B on C's site next to Mg on Si's site in 4H-SiC (P63mc) (in its lowest form at each charge) was studied in r2SCAN meta-GGA (remark: the pair may not be bound; not checked against measurements), where its relaxation volume (charge -3, Fermi level at the valence band top) equals 13.2 Å³, its relaxation volume (charge -3, Fermi level at the conduction band bottom) equals 12.1 Å³, its slope of the formation energy with tensile biaxial strain in the (001) plane (charge -3, Fermi level at the valence band top) equals -301 meV/% and its slope of the formation energy with tensile strain under uniaxial stress along [100] (charge -3, Fermi level at the valence band top) equals -120 meV/%.
Sr on Hf's site next to W on Hf's site in HfZrO4 (Pc) (an ordered alloy, in its lowest form at each charge) was studied in DD-r2SCAN (remark: not checked against measurements), where its relaxation volume (charge -1, Fermi level at the valence band top) equals 10.1 Å³ and its relaxation volume (charge -1, Fermi level at the conduction band bottom) equals 7.9 Å³.
Within HSE06 hybrid DFT, Cl at an interstitial site (Clᵢ) in zinc-blende GaAs (ground-state configuration along the migration path) (remark: the same calculation in r2SCAN missed its lab check) is found to have a relaxation volume (charge -1, Fermi level at the valence band top) of 25.5 Å³ and a relaxation volume (charge -1, Fermi level at the conduction band bottom) of 6.8 Å³.